Computed values

Q: What does DFT (PBEsol) give for a (100) slab of Mg$_5$In$_2$Ga (space group I4/mmm) (4.5-Å-thick slab)?
A: The D(E) averaged from about 0.2 eV below to about 0.2 eV above E$_F$ is 0.500 states/eV per atom.

Task: estimate the SOGGA result for Hf$_3$Ti$_2$In (space group Cmmm).
Answer: D(E) averaged from about 0.2 eV below to about 0.2 eV above E$_F$ 1.214 states/eV per atom

Task: estimate the rev-vdW-DF2 result for AgCu$_4$ (space group C2/m).
Answer: D(E) averaged from about 0.2 eV below to about 0.2 eV above E$_F$ 0.293 states/eV per atom

Task: estimate the BLYP result for RhCu$_2$ (space group P$\bar{3}$m1).
Answer: D(E) averaged from about 0.2 eV below to about 0.2 eV above E$_F$ 0.806 states/eV per atom and Fermi velocity averaged over the Fermi surface 3.951 10⁵ m/s

Task: estimate the DFT (LDA) result for a (10$\bar{1}$0) slab of Fe$_7$Co$_2$ (space group P$\bar{3}$m1) (6.9-Å-thick slab).
Answer: D(E) averaged from about 0.2 eV below to about 0.2 eV above E$_F$ 0.956 states/eV per atom, spin polarization around the Fermi energy -21.71 % and largest single-site spin moment (m$_{max}$) 2.688 μ_B

Task: estimate the DFT (PBEsol) result for Mo$_2$Ni (space group I4/mcm).
Answer: D(E) averaged from about 0.2 eV below to about 0.2 eV above E$_F$ 1.020 states/eV per atom

Task: estimate the DFT (LDA) result for a (010) slab of Ca$_2$YAu$_2$AgIn$_3$ (space group Amm2) (20.3-Å-thick slab) (remark: doubtful).
Answer: D(E) averaged from about 0.2 eV below to about 0.2 eV above E$_F$ 0.603 states/eV per atom

Task: estimate the mBEEF result for the (101) surface of SrPd4Si4 (space group I4/m) (8.0 Å film).
Answer: D(E) averaged from about 0.2 eV below to about 0.2 eV above E$_F$ 0.346 states/eV per atom

Task: estimate the optB88-vdW result for the (110) surface of C54 TiSi2 (space group Fddd) (4.1 Å film).
Answer: D(E) averaged from about 0.2 eV below to about 0.2 eV above E$_F$ 0.490 states/eV per atom

Q: What does r2SCAN+SOC give for a (11$\bar{2}$0) slab of BaAgZn$_2$ (space group R3m) (11.2-Å-thick slab)?
A: The D(E) averaged from about 0.2 eV below to about 0.2 eV above E$_F$ is 0.658 states/eV per atom.

Task: estimate the DFT (r2SCAN) result for SrAgBi (space group R$\bar{3}$m).
Answer: D(E) averaged from about 0.2 eV below to about 0.2 eV above E$_F$ 0.157 states/eV per atom

Q: What does DFT (PBEsol) give for a (10$\bar{1}$0) slab of YAgSn (space group P6$_3$mc) (4.0-Å-thick slab)?
A: The D(E) averaged from about 0.2 eV below to about 0.2 eV above E$_F$ is 1.037 states/eV per atom.

Task: estimate the DFT (r2SCAN) result for YNi$_2$Ge (space group P6$_3$/mmc).
Answer: D(E) averaged from about 0.2 eV below to about 0.2 eV above E$_F$ 0.600 states/eV per atom

Q: What does DFT (PBEsol) give for Ag5Al3 (space group R3m)?
A: The D(E) averaged from about 0.2 eV below to about 0.2 eV above E$_F$ is 0.275 states/eV per atom.

Q: What does DFT (r2SCAN) give for a (010) slab of MoPAs (space group Cmc2$_1$) (17.2-Å-thick slab)?
A: The D(E) averaged from about 0.2 eV below to about 0.2 eV above E$_F$ is 0.260 states/eV per atom.

Q: What does vdW-DF3-opt1 give for a (101) slab of ZrNbN (space group P4/nmm) (9.1-Å-thick slab)?
A: The D(E) averaged from about 0.2 eV below to about 0.2 eV above E$_F$ is 0.881 states/eV per atom.

Task: estimate the HISS result for a (101) slab of V$_3$Mo$_2$Rh (space group P4/mmm) (5.7-Å-thick slab).
Answer: D(E) averaged from about 0.2 eV below to about 0.2 eV above E$_F$ 0.563 states/eV per atom

Q: What does hybrid DFT (HSE06) give for Au$_3$Sn$_4$ (space group C2/m)?
A: The D(E) averaged from about 0.2 eV below to about 0.2 eV above E$_F$ is 0.331 states/eV per atom.

Task: estimate the HISS result for a slab cut parallel to the (110) plane of Zr$_3$Te (approximately 10 Å thick, with S on the outermost Te sites).
Answer: D(E) averaged from about 0.2 eV below to about 0.2 eV above E$_F$ 0.723 states/eV per atom

Task: estimate the hybrid DFT (HSE06) result for a (110) slab of Y$_5$CuIn$_4$ (space group P4/mmm) (4.9-Å-thick slab).
Answer: D(E) averaged from about 0.2 eV below to about 0.2 eV above E$_F$ 0.659 states/eV per atom

Task: estimate the hybrid DFT (HSE06) result for a (010) slab of Zr$_2$CoGa (space group P2$_1$/m) (11.3-Å-thick slab).
Answer: D(E) averaged from about 0.2 eV below to about 0.2 eV above E$_F$ 0.544 states/eV per atom

Task: estimate the MS-B86bl result for a (100) slab of Mg$_3$IrCu (space group Cmcm) (8.9-Å-thick slab) (remark: doubtful).
Answer: D(E) averaged from about 0.2 eV below to about 0.2 eV above E$_F$ 0.463 states/eV per atom

Q: What does DFT (LDA) give for a (11$\bar{2}$0) slab of CaIrGaAl (space group R3m) (17.1-Å-thick slab)?
A: The D(E) averaged from about 0.2 eV below to about 0.2 eV above E$_F$ is 0.543 states/eV per atom.

Q: What does HISS give for Fe$_5$Sn (space group P$\bar{3}$m1)?
A: The D(E) averaged from about 0.2 eV below to about 0.2 eV above E$_F$ is 0.183 states/eV per atom, the spin polarization around the Fermi energy is 20.78 % and the largest single-site spin moment (m$_{max}$) is 3.070 μ_B.